Calculated properties

Task: estimate the r2SCAN meta-GGA result for MoHf4S (space group C2/m, No. 12).
Answer: bandgap calculated with spin–orbit coupling (SOC) 0.00 eV

Q: What does HSE06 hybrid DFT give for Sn4Se3S2 (space group C2/m, No. 12)?
A: The bandgap calculated with spin–orbit coupling (SOC) is 0.00 eV.

Q: What does HSE06 hybrid DFT give for Ca2ZnBiN (space group P4/mmm)?
A: The bandgap calculated with spin–orbit coupling (SOC) is 0.00 eV.

Q: What does r2SCAN+rVV10 give for Lu2EuTe4 (space group P2/m, No. 10)?
A: The bandgap calculated with spin–orbit coupling (SOC) is 0.00 eV.

Q: What does r2SCAN meta-GGA give for ScTi3Ir4 (space group P4/mmm)?
A: The bandgap calculated with spin–orbit coupling (SOC) is 0.00 eV.

Task: estimate the HSE06 hybrid DFT result for MgHf4Te8 (space group R-3m).
Answer: bandgap calculated with spin–orbit coupling (SOC) 0.00 eV

Q: What does r2SCAN meta-GGA give for AuPd4Mn (space group Cmmm, No. 65)?
A: The bandgap calculated with spin–orbit coupling (SOC) is 0.00 eV.

Q: What does HSE06 hybrid DFT give for Ta12O29 (space group C2/m, No. 12)?
A: The bandgap calculated with spin–orbit coupling (SOC) is 0.00 eV.

Q: What does r2SCAN+rVV10 give for TeSe (space group Pmmn, No. 59)?
A: The bandgap calculated with spin–orbit coupling (SOC) is 0.00 eV.
In the lab, Se0.5Te0.5 (alloy, P3121) shows an optical gap of 0.75 eV (approximate, nominal composition, optical absorption).

Task: estimate the r2SCAN meta-GGA result for PtY6P2S3 (space group C2/m, No. 12).
Answer: bandgap calculated with spin–orbit coupling (SOC) 0.00 eV

Q: What does r2SCAN meta-GGA give for Pt2Sc3Y (space group Pmc21, No. 26)?
A: The bandgap calculated with spin–orbit coupling (SOC) is 0.00 eV.

Task: estimate the r2SCAN meta-GGA result for Ir3FeSc4 (space group I4/mmm, No. 139).
Answer: bandgap calculated with spin–orbit coupling (SOC) 0.00 eV